Calculated properties

[G0W0@ωB97X-D3(BJ)//ωB97X-D3(BJ)] gaseous MgCp(OSiMe3), name: (cyclopentadienyl)(trimethylsiloxo)magnesium (remark: not checked against measurements): negative of the energy of occupied level 2 relative to vacuum, counted from the highest, degenerate levels grouped = 9.7 eV, negative of the energy of occupied level 3 relative to vacuum, counted from the highest, degenerate levels grouped = 11.4 eV, negative of the energy of occupied level 4 relative to vacuum, counted from the highest, degenerate levels grouped = 12.4 eV, negative of the energy of occupied level 5 relative to vacuum, counted from the highest, degenerate levels grouped = 13.1 eV, negative of the energy of occupied level 6 relative to vacuum, counted from the highest, degenerate levels grouped = 13.4 eV, negative of the energy of occupied level 7 relative to vacuum, counted from the highest, degenerate levels grouped = 13.4 eV
[PBEsol ΔSCF on r2SCAN+rVV10 geometries] clean (0001) face of Al2O3 in the alpha phase, N atom (bonded to 2 C and Al, and to Al of the surface; one of 3 alike) of intact adsorbed Al(NMe2)3, coverage 0.73 per nm² (remark: not checked against measurements; partly dissociated, with a bond stretched by over 18%): N 1s core-level shift vs. N bonded to 2 C and Al in gaseous tris(dimethylamido)aluminum = 0.39 eV